* SiO2 on Si(001) (model 3), Si atom (bonded to 1 H at 1.69 Å and 4 Si at 2.34 to 2.49 Å; bonded to the added H; 7.8 Å into the Si from the interface) at interstitial H (charge -1; 8.9 Å into the Si from the interface) in a stack: PBEsol ΔSCF on HSE06 geometries (remark: atoms' shifts narrowly missed their lab check; one small model of the interface; the frozen core made Si's shifts 12% too large in test molecules) ΔBE (Si 2p, same atom, with defect minus without) -0.40 eV, Si 2p chemical shift due to initial-state effects, relative to the same atom in the defect-free system -0.40 eV, final-state term of ΔEB(Si 2p) relative to the same atom in the defect-free model 0.00 eV
* HNEtMe adsorbed on hydroxylated monoclinic HfO2(-111), with 2.3 terminal OH and 2.3 bridging OH per nm², adsorbed without dissociation, 0.76/nm²: RPBE-D3//r²SCAN+rVV10 (remark: not checked against measurements) Ead (negative values indicate attraction to the surface) -1.34 eV
* SiC (space group P63mc), vanadium substituting for silicon at a (0001) quadruple Shockley-type stacking fault, (4,4) in Zhdanov notation,, 4H polytype, Zhdanov notation read towards the Si face, charge state +1: r²SCAN (VASP) (remark: not checked against measurements; uncertain by about 0.01 eV from the potential step across the fault) energy change on moving the guest from a bulk cubic site on its lower-energy side of the polar fault to the site nearest the fault plane (negative if bound) 0.125 eV, energy change on moving the guest from a bulk cubic site on its lower-energy side of the polar fault to the lowest-energy site near the fault (negative if bound) 0.081 eV
* Si0.5Ge0.5(100), with OH on each dimer's Si and H on its Ge, on alternate sides of the row, recoil ejection of H from the surface, PKA: outermost H with 1 H–O bond to the surface, direction: outward normal, cell: 1.22 nm², temperature: 0 K: r²SCAN molecular dynamics (remark: not checked against measurements) estimated asymptotic outward kinetic energy of H for an initial recoil energy of 5.239 eV 0.13 eV, estimated asymptotic outward kinetic energy of H for an initial recoil energy of 6.508 eV 1.63 eV
* Al3Ta(101) surface (space group I4/mmm), outer planes as cut: Al/Al/Al/Ta at depths of 0.0/0.9/1.8/2.6 Å, axes: 3.8 × 3.8 × 8.6 Å: rev-vdW-DF2 (remark: not checked against measurements) γ_surf (at mid-range chemical potentials) 1.74 J m⁻², γ_surf (Al-poor limit) 1.99 J m⁻², γ_surf (Al-rich limit) 1.50 J m⁻²
* amorphous phase of In-Ga-Zn-O with 2:1:1 cation stoichiometry, O atom (bonded to 2 In, 1 Ga and 1 Zn; 2.91 Å from the defect) at interstitial H (charge -1; as H on metal; nearest metals Zn at 1.7 Å, Zn at 1.8 Å, In at 2.1 Å, In at 3.1 Å and In at 3.3 Å): LAK on r²SCAN geometries (remark: such values missed their lab check; a learned potential made the glass; usually not the lowest form at this charge) ¹⁷O QCC (C_Q) 2.18 MHz
* H/Si(001)-(2×1) (fully covered apart from the reacting sites), band of the symmetric Si-H stretch of SiH3 bonded to Ge (2 modes per cell) at the reacting site after the step Si2H6(g) → SiH3* + SiH3* (at neighbouring atoms of two dimers in one row (bare Ge and bare Ge)), 2.4 nm² supercell: rev-vdW-DF2 (remark: not checked against measurements; the product may have lower forms) per-cell infrared absorption intensity for light polarized normal to the surface 36 km/mol
* rutile (TiO2), W_{Ti}, charge state +2: r²SCAN mean QTAIM charge q(O) of 5 atoms 1.9 Å from the centre of the defect -1.15 e, Bader charge on a single O atom at 2.0 Å from the defect centre -1.18 e, mean QTAIM charge q(Ti) of 2 atoms 3.0 Å from the centre of the defect 2.33 e, mean QTAIM charge q(O) of 7 atoms 3.5 Å from the centre of the defect -1.17 e, mean QTAIM charge q(O) of 2 atoms 4.6 Å from the centre of the defect -1.15 e